We ran r²SCAN+U+rVV10 on monoclinic MnPaI6 (C2/m) and found that its electron effective mass is 6.70 m_e.
When MgInUCl6 (P-31c) is calculated with r²SCAN+U, the electron effective mass is 4.10 m_e.
When monoclinic C32H24N2O2 (C2) is calculated with r²SCAN+rVV10, the electron effective mass is 7.90 m_e.
When trigonal FrK2I3 (P-3m1) is calculated with r²SCAN+rVV10, the electron effective mass is 0.36 m_e.